Simulation summary

We ran PBEsol (partly with r2SCAN force constants) + T-matrix and Boltzmann transport on Ga on C's site in 3C-SiC (space group F-43m) (charge +1, 2 unpaired electrons, no free-carrier scattering) (remark: the same calculation in r2SCAN missed its lab check on dopants that give free carriers; the defect's scattering is probably a little low; leaves out scattering by the defect's spin or reorientation; may not be converged in the phonon mesh; rough, as its electronic state depends on the k-points; sensitive to a small gap between the defect's levels) and found that its lattice thermal conductivity (LTC) with 1 × 10^17 defects/cm^3 at room temperature is 477 W m⁻¹ K⁻¹, its lattice thermal conductivity at room temperature for a defect concentration of 1 × 10¹⁸ cm⁻³ is 439 W m⁻¹ K⁻¹, its lattice thermal conductivity (LTC) with 1 × 10^19 defects/cm^3 at room temperature is 319 W m⁻¹ K⁻¹ and its lattice thermal conductivity κ<sub>L</sub> (300 K, 1e20 defects/cm³) is 154 W m⁻¹ K⁻¹.